DFT results

Mg2SnBr6, freestanding sheet, -1.6% in-plane biaxial strain by DFT (PBE) -> IP 6.26 eV